At the optB88-vdW//rev-vdW-DF2 level, OCCH₂CO* → CH₂CO* + CO* on Ir(100) (remark: the same calculation in rev-vdW-DF2 missed its lab check) shows a forward activation barrier from the adsorbed reactant of 0.50 eV.
At the r²SCAN with HSE06 band edges level, Pd on Li's site in ferroelectric LiNbO3 (R3c) (remark: less sure for a partly filled d or f shell; the host's gap is unsure) shows a charge-state transition level (3+/+) referenced to the VBM of 2.61 eV, a charge-state transition level (3+/+) under the CBM of 2.42 eV, a charge-state transition level (+/−) referenced to the VBM of 3.51 eV and a charge-state transition level (+/−) under the CBM of 1.52 eV.
At the ωB97M-V without VV10//ωB97X-D3(BJ) level, gaseous MgCpCl (name: chloro(cyclopentadienyl)magnesium) (remark: not checked against measurements) shows an orientationally averaged static electronic polarizability of 12.8 Å³.
At the DFT (PBEsol) level, Th diffusion along the coincidence interface of Ir(111) with Si-terminated 3C-SiC(111) (matched at 4:3 surface cells, rotated by 30°, SiC strained by 1.9% and 1.9%) (remark: the same calculation in r2SCAN missed its lab check; an idealized interface) shows an energy difference between substitutional Th and the most stable state of Th there of 0.00 eV and a substitutional thorium–iridium vacancy pair energy relative to the most stable thorium state there of 0.68 eV.
According to hybrid DFT (HSE06), interstitial H near the GeO₂/Ge(110) interface (5.6 Å into the amorphous GeO2 from interface 2, bonded to 1 O at charge +1, bonded to 1 O at charge -1) (remark: one site in one model; shallow levels aren't counted; its rebonding leaves an atom further out short of a bond; the H stays a proton, with its electrons on the stack's own atoms) has an equilibrium charge state at EF = E_VBM of Ge of 1 e and an equilibrium charge state at EF = EC in Ge of -1 e.
At the r²SCAN+rVV10 level, TiO₂ (anatase, 16 f.u.) with Pb on 1 of the Ti sites and F on 2 of the O sites (lowest arrangement found, stress-free, space group P-4m2) (remark: not checked against measurements) shows an average length of the bonds to titanium of 1.936 Å, a Ti effective coordination number of 5.8, an average length of the bonds to lead of 2.433 Å and a Pb effective coordination number of 6.
At the r²SCAN+rVV10 level, a 6-layer stack of MoS2 in AbA BcB AbA CaC BcB CaC stacking (sites lettered from the bottom, anions in capitals) shows an interlayer spacing between layers 1 and 2 from the bottom (nearest atomic planes) of 3.103 Å, an interlayer spacing between layers 2 and 3 from the bottom (nearest atomic planes) of 3.094 Å, an interlayer spacing between layers 3 and 4 from the bottom (nearest atomic planes) of 3.092 Å, an interlayer spacing between layers 4 and 5 from the bottom (nearest atomic planes) of 3.094 Å and an interlayer spacing between layers 5 and 6 from the bottom (nearest atomic planes) of 3.104 Å.
At the DD-PBE0 on HSE06 geometries level, a Li atom occupying a Zn lattice site complexed with a N atom occupying an O lattice site (Li_{Zn}–N_{O}) in ZnO (zinc monoxide) (charge -1, spin 1/2, about C3v symmetry, nucleus: O with 4 Zn at 1.95 to 1.99 Å, 3.28 Å from the atom with the most spin, mean of 6 alike) shows a ¹⁷O isotropic hyperfine coupling constant of 2.07 MHz, an anisotropic ¹⁷O hyperfine coupling constant b (A∥ = a + 2b) of -0.14 MHz, a ¹⁷O CQ of 0.46 MHz and a spin density integrated over the atom's Voronoi cell of -0.002 electrons.
At the binary-encounter-Bethe (BEB) theory on G0W0 levels//ωB97X-D3(BJ) level, gaseous TiH3 (name: titanium trihydride) (remark: not checked against measurements) shows an electron-impact TICS at 10 eV of 0.0424 Å², an electron-impact TICS at 12 eV of 0.426 Å², an electron-impact TICS at 15 eV of 1.53 Å², an electron-impact TICS at 20 eV of 2.97 Å², an electron-impact TICS at 30 eV of 4.54 Å² and an electron-impact TICS at 50 eV of 5.50 Å².
At the RPBE level, diffusion of the pair of substitutional S and a vacancy on Rh sites along the Σ5 (310)[001] symmetric tilt grain boundary in CsCl-type RhAl (remark: not checked against measurements; a path might leave an antisite behind) shows an activation energy for migration along [13̄0] of 4.39 eV, a lowest-direction migration energy relative to bulk of -1.27 eV and a migration barrier in the easiest direction minus the bulk's, plus the segregation energy of -3.42 eV.
At the PBEsol on r²SCAN+rVV10 geometries level, an unsupported (111) nanosheet comprising 6 cationic layers of orthorhombic Pca21-Hf₀.₅Zr₀.₅O₂ (polar axis c, Hf and Zr in alternate planes, with 1 × (OH⁻ added on the positive face and H⁺ added on the negative face), doped with 1 Si for Hf per 45 Å² cell, dopants in the middle layers) (remark: not checked against measurements) shows a Si substitution energy referenced to α-cristobalite (taken up) and monoclinic HfO₂ (given off) of 1.927 eV per Si.
According to r²SCAN molecular dynamics, a recoiling Te atom in Sb2Te3 (tetradymite structure, bonded to 6 Sb, 140-atom cell at 0 K, at r2SCAN+rVV10's lattice, kicked about 3° off the line of one of its bonds, towards that neighbour, 3° from pointing at a bonded neighbour, 132° from the c axis, on a line that passes 0.2 Å from the Sb atom 3.2 Å ahead, one trajectory after a recoil of 9.09 eV) has a PKA kinetic energy at t = 881.56 fs of 0.01 eV.
At the HSE06 on r²SCAN geometries level, an In atom (neighbours O at 2.07, 2.13, 2.20 and 2.21 Å; H at 1.83 Å; nearest metal Ga at 2.94 Å; 1.83 Å from the defect) at interstitial H (charge -1; as H on metal; nearest metals In at 1.8 Å, In at 2.0 Å, Zn at 2.4 Å, Zn at 2.7 Å and In at 3.2 Å) in a-InGaZnO (In:Ga:Zn = 2:1:2) (remark: such values missed their lab check, which had only other elements; a learned potential made the glass; usually not the lowest form at this charge) shows a ¹¹⁵In quadrupolar coupling constant C_Q of -221 MHz and an asymmetry ηQ of the quadrupole coupling tensor of 0.56.
At the r²SCAN+rVV10 level, the reaction SiH2Cl2(g) + NH2* → NH(SiH2Cl)* + HCl(g) (exchange with a surface group; the molecule's Si atom gives one of its own H atoms to the leaving group, and takes the surface's) at a surface Ga atom on H/GaN(0001), with the reaction site excluded from the H coverage (H on three top atoms in four, a neighbouring Ga bears H, 1.05 nm² cell) (remark: not checked against measurements; the surface rearranged as it relaxed) shows an adsorption energy before reaction, E(adsorbed) − E(separated) of -0.67 eV.
According to DFT (PBEsol), molybdenum on the titanium site at the prism-plane a-type edge dislocation in Ti (titanium) (P6₃/mmc, No. 194) (Burgers vector 1/3⟨11-20⟩, line along [0001], glide plane (1-100), one defect per 9.2 Å of line) (remark: the same calculation in r2SCAN missed its lab check in other metals) has a defect–dislocation binding energy, positive for attraction of 0.80 eV.
According to DFT (PBEsol), magnesium atoms randomly occupying tantalum lattice sites in Ta (elemental tantalum) (Im3̄m, No. 229) (6.0 per 100 lattice sites) has a D_calc of 16.2 g/cm³ and a volume change relative to the perfect crystal with the same number of lattice sites (uncertainty at least 0.5 percentage points) of 0.6 %.
According to hybrid DFT (HSE06), a Ta atom occupying a Hf lattice site (Ta_{Hf}) in HfO₂ (hafnium dioxide) (Pca2₁, No. 29) (charge -1, spin 1, about C1 symmetry, nucleus: O with 3 Hf at 2.03 to 2.14 Å, 3.54 Å from the atom with the most spin) (remark: the electron may be partly the host's own) has a ¹⁷O isotropic hyperfine coupling constant of -5.01 MHz, an anisotropic ¹⁷O hyperfine coupling constant b (A∥ = a + 2b) of -0.96 MHz, a ¹⁷O CQ of 1.69 MHz, an asymmetry of the EFG tensor of 0.47, a spin density integrated over the atom's Voronoi cell of 0.023 electrons and a l = 0 projected spin population in the atom's PAW sphere of 0.001 electrons.
According to r²SCAN+rVV10, N2H4 adsorbed on α-cristobalite SiO2(101) with 4.9 F per nm² (coverage 0.61 per nm², intact) has a surface deformation energy of 1.01 eV, an adsorbate deformation energy of 0.05 eV, an adsorbate-slab interaction energy, excluding deformation energies of -1.64 eV, an E_ads,nl (nonlocal dispersion part of the adsorption energy) of -0.19 eV, a change in zero-point vibrational energy on adsorption of 0.12 eV and a highest-frequency harmonic mode of the adsorbate of 3560 cm⁻¹.
According to DFT (r2SCAN), an O atom (bonded to 4 In; 2.85 Å from the defect) at an O vacancy holding one H (charge +1; as H on metal; the missing O was bonded to 3 In; nearest metals In at 2.1 Å, In at 2.3 Å, In at 2.5 Å, In at 3.1 Å and In at 3.2 Å) in a-InGaZnO (In:Ga:Zn = 4:1:1) (remark: such values missed their lab check; a learned potential made the glass) has a NQCC C_Q for ¹⁷O of 2.19 MHz and an asymmetry ηQ of the quadrupole coupling tensor of 0.81.
At the PBE0-D3(BJ)/SMD//B3LYP-D4 level, the aqueous oxidation of the Ge-H bond of GeH₂(SiH₃)-H (a SiGe cluster model) by peracetic acid with HF (3 further explicit waters, etchant at 1 mol/L, its parts already together, one-step oxidation) (remark: this method missed its lab check) shows a Gibbs free energy of association of the separated reactants into the reactant complex at 25 °C of 24.5 kJ/mol, a relative free energy of the TS (Ge-H and O-O cleavage with Ge-O and H-O formation, separated reactants = 0, 25 °C) of 100.0 kJ/mol and a relative free energy of the product complex (PC) at 25 °C, with the sum of the isolated reactants set to zero of -339.6 kJ/mol.
According to LAK on r²SCAN geometries, a Ga atom (bonded to 4 O; 3.25 Å from the defect) at interstitial H (charge -1; as H on metal; nearest metals In at 1.8 Å, Ga at 1.9 Å, Ga at 2.6 Å, In at 2.7 Å and Ga at 3.2 Å) in amorphous In-Ga oxide (In:Ga = 1:2) (remark: such values missed their lab check; a learned potential made the glass; usually not the lowest form at this charge) has a ⁷¹Ga quadrupolar coupling constant C_Q of -9.8 MHz.
According to r²SCAN+rVV10//rev-vdW-DF2, the reaction Rh(CH3C(O)CHC(CH2)O)(acac)2* → Rh(acac)2* + CH3C(O)CHC(CH2)O* on Rh(111) precovered with 23.5 B per nm² (1.57 nm² cell, acac: acetylacetonate) (remark: the same calculation in rev-vdW-DF2 missed its lab check on clean surfaces' barriers; the surface itself rearranges; the layer rearranges into a higher form than its reference, and a lower one may exist; the layer has a lower arrangement that the search missed; the energy of spin polarization is rev-vdW-DF2's; counts from the reactant's rearranged layer; the search may have missed a lower arrangement of the layer; the slab's lower magnetic state isn't used) has an Ea of the reverse step, with the products adsorbed apart as the reference of 3.61 eV.
At the dielectric-dependent range-separated hybrid r²SCAN level, (Se_S–V_S) pair, both in one S plane, in free-standing trigonal-prismatic (2H) monolayer WS₂ (remark: such values missed their lab check) shows a charge-state transition level (0/−) referenced to the VBM of 2.27 eV, a charge-state transition level (0/−) under the CBM of 0.66 eV and a Fermi-level position of the 0/-1 charge-state transition, with the vacuum level as zero of -4.16 eV.
According to DD-PBE0 on HSE06 geometries, a Mn atom occupying a Ga lattice site (Mn_{Ga}) in β-gallia (C2/m, No. 12) (charge -1, spin 5/2, on the Ga site with 6 O at a mean 2.00 Å, about Cs symmetry, nucleus: Ga with 6 O at 1.89 to 2.10 Å, 3.05 Å from the atom with the most spin, mean of 2 alike) (remark: the isotropic part lacks core polarization) has an isotropic hyperfine parameter a(⁶⁹Ga) of 6.22 MHz and a ⁶⁹Ga anisotropic hyperfine parameter b (A∥ = a + 2b) of 0.60 MHz.